DFT results

## Ge(100)-(2×1) with 0.5 ML SH and 0.5 ML H (one of each on every dimer, SH all on one side of the row), band of the bend of SH bonded to Ge (2 modes per cell) at the reacting site after the step S-H* + Hf(NMe2)4 → S-Hf(NMe2)3* + HNMe2, cell area 1.3 nm²
rev-vdW-DF2 results
remark: the product may have lower forms
harmonic wavenumber (intensity-weighted mean): 722 cm-1